First-principles data

At the PET-OMat-S (machine-learned potential) level, MoRuCuAl<sub>6</sub> (I4mm) shows an isotropic shear modulus μ (Hill approximation) of 27.00 GPa, a Hill Young's modulus E<sub>H</sub> of 74.53 GPa, a C<sub>11</sub> of 119.8 GPa, a C<sub>12</sub> of 101.2 GPa, a C<sub>13</sub> of 88.54 GPa and a C<sub>33</sub> of 136.6 GPa.

According to LDA, Sr<sub>2</sub>ZrRuO<sub>6</sub> (I4/m) (under biaxial strain of -2% in the (001) plane) has a DOS near E<sub>F</sub> (about ±0.2 eV) of 0.319 states/eV per atom, a spin polarisation in the vicinity of the Fermi level of -62.48 % and a largest local magnetic moment (spin contribution) of 1.376 μ_B.